Computed values

With DFT-r2SCAN, we obtain for VWSn2 [P-3m1] a density of 8.14 g/cm³, an energy above competing phases of 87 meV/atom, a cohesive energy of 4.78 eV/atom and a states at Fermi level of 0.44 per eV per atom.

With DFT-r2SCAN, we obtain for K2RuO2 [I4/mmm] a magnetisation of 0.00 T and a size of the spin polarisation at Fermi level of 0.00 %.

With DFT-r2SCAN, we obtain for tetragonal Mo5Si3 (211) [I4/mcm] a work function of 4.6 eV.

With r2SCAN+rVV10, we obtain for WAl2As4 [Cm] a volume of 20 Å³/atom.

With DFT-r2SCAN, we obtain for Zr2FeSi2 [P4/mbm] a volume of 16 Å³/atom.

With r2SCAN with spin-orbit coupling in second variation, we obtain for TaFe2 [P63/mmc] an orbital moment of the most magnetic atom in r2SCAN of 0.074 μB.

Calculations on FeRuO4 [Pnc2] with DFT-HSE06 yield a computed least direct gap of 1.47 eV.

With r2SCAN+U, we obtain for Sr2LuMn2FeO9 [Pnma] a volume of 11 Å³/atom.